DFT results

Crystal, System, Theory, Remark, Stable charge across the gap of β-Ga2O3 [e]
near-interfacial V_O center in the Al₂O₃ (amorphous)/β-Ga₂O₃(2̄01) stack, "3.1 Å into the amorphous Al2O3 from interface 1, at a site bonded to 3 Al", HISS, one site in one model; shallow levels aren't counted; a lower structure may be missing, 2